DFT results

At the HSE06 hybrid DFT level, a water molecule added to amorphous gallium–zinc oxide (Ga:Zn = 1:1), either intact or as two hydroxyl groups (average over sites adjoining voids, E_F set to the CBM, water-vapour reference) (remark: a learned potential made the glass; not checked against measurements, and a related check on crystals missed; without dispersion) shows a formation enthalpy, charge 0, dissociated into two hydroxyls of -0.69 eV and a formation energy of the undissociated molecule at charge 0 of -0.34 eV.